DFT results

According to rev-vdW-DF2, Au4 adsorbed on single-layer 1T-PtSe2 (unreacted with the surface) (remark: the same calculation in r2SCAN+rVV10 missed its lab check) has a flat-lying to heaped or upright conversion energy of -0.40 eV. According to r2SCAN ΔSCF on r2SCAN+rVV10 geometries, a Hf atom (in C4H11HfO2; bonded to H and 2 O, and to 2 O of the surface) of the adsorbed product of the step O-Hf(OEt)3* → O-HfH(OEt)2* + MeCH=O (earlier: Hf(OEt)4 monomer binds at O-H and loses OEt as EtOH) on α-cristobalite SiO2(101) surface with 4.9 single silanol groups per nm² (coverage 0.61 per nm²) (remark: its lab check passed, but had no case like this; its calibration, in a metal, may not carry over; the product may have lower forms; less sure for a transition metal in a compound) has a binding energy E_b of the hafnium 4f7/2 level with respect to the vacuum level of the surface without adsorbates (calibrated to one measured line) of 21.86 eV. According to r2SCAN+rVV10, wurtzite AlN with Ca on 16.7% of the cation sites and Ti on 16.7% of the cation sites ((0001) film at 0% biaxial strain, one quasi-random Al32Ca8Ti8N48 cell, lowest unconstrained path found for polarization reversal in 48 formula units) (remark: not checked against measurements) has an energy barrier to polarisation reversal, ΔE_b of 52.0 meV per formula unit. At the r2SCAN-D4/SMD//B3LYP-D4 level, the aqueous cleavage of the Ge-Se bond of GeH2(OH)-SeGeH3 (a cluster model of GeSe) by H3PO4 (3 further explicit waters, etchant at 1 mol/L, direct path with no adduct) (remark: this method missed its lab check; no saddle was found, so a constrained structure stands in for it) shows a Gibbs free energy of the transition state (Ge–O formation, Ge–Se cleavage) relative to the separated reactants at 25 °C of 73.4 kJ/mol. According to PBEsol ΔSCF on r2SCAN+rVV10 geometries, a P atom (bonded to 3 H, and to Zr of the surface) of intact adsorbed PH3 on clean monoclinic ZrO2(-111) surface (coverage 0.75 per nm²) (remark: its lab check passed, but had no case like this) has a binding energy E_b of the phosphorus 2p3/2 level with respect to the vacuum level of the surface without adsorbates (calibrated to one measured line) of 136.45 eV. According to PBEsol ΔSCF on r2SCAN geometries, an Al substitutional on Ga next to a Sc substitutional on Ga in wurtzite gallium mononitride [P63mc] (charge 0, atom: Al with 4 N at 1.88 to 1.91 Å, part of the defect) (remark: such values missed their lab check, which had only other elements) has an Al 2p core-level binding energy shift relative to substitutional Al on the Ga site in charge state 0 of -0.06 eV. According to TASK, O on C's site near the interface of nitrided SiO2 on the polar faces of 4H-SiC (3.3 Å into the 4H-SiC from interface 1, the Si face, (0001), of 4H-SiC against nitrided SiO2) (remark: one site in one model; shallow levels aren't counted) has a favored charge state with the Fermi energy at the 4H-SiC VBM of 2 e and an equilibrium defect charge with E_F aligned to the bottom of the conduction band of 4H-SiC of 0.00 e. According to rev-vdW-DF2//r2SCAN+rVV10, the reaction Sn* + 4 F* + 2 SiH4(g) → Sn vacancy + SnH2F2(g) + 2 SiH3F(g) at a top Sn atom (originally bonded to 6 F) on SnF4(001) slab (1.65 nm² cell) (remark: r2SCAN+rVV10 missed its lab check on which materials etch) has an energy change of the overall reaction per etched atom of 1.52 eV. At the DFT-r2SCAN level, an O atom (bonded to 3 In and 1 Ga; 3.85 Å from the defect) at an O vacancy holding one H (charge -1; as H on metal; the missing O was bonded to 1 In, 1 Ga and 1 Zn; nearest metals Zn at 1.7 Å, In at 2.0 Å, Ga at 2.6 Å, Ga at 3.4 Å and Ga at 3.6 Å) in a-InGaZnO4 (cooling rate 3 K/ps) (remark: such values missed their lab check; a learned potential made the glass; metals trap two of the electrons, and in HSE06 such forms are almost never as stable as charge +1) shows a C_Q(¹⁷O) of 1.91 MHz and an EFG asymmetry parameter η of 0.27. At the r2SCAN on HSE06 geometries level, a Pt substitutional on Al in sapphire (aluminum(III) oxide) (charge -1, spin 1, about C3 symmetry, nucleus: Al with 6 O at 1.84 to 2.01 Å, 2.81 Å from the atom with the most spin, mean of 3 alike) shows an aluminum-27 nuclear quadrupole coupling eQV_zz/h of -1.80 MHz and an atomic spin population (Voronoi partitioning) of -0.002 electrons. According to RPBE, Mn cluster with 5 atoms on Rh(111) (unreacted with the surface) (remark: the same calculation in r2SCAN+rVV10 missed its lab check) has a flat-lying to heaped or upright conversion energy of 1.29 eV. According to DFT-r2SCAN, Zr at the coincidence boundary between Cu (111) and 3C-SiC (-1-1-1) terminated by C (one solute atom per 0.72 nm², matched at 13:9 surface cells, rotated by 13.9°, SiC strained by -1.4% and -1.4%) (remark: not checked against measurements; an idealized interface, with no sites tried inside the SiC; includes a transfer of charge that parted faces wouldn't have) has a solute free-surface segregation energy, SiC fracture surface vs bulk Cu substitutional site (negative if favourable) of -3.54 eV.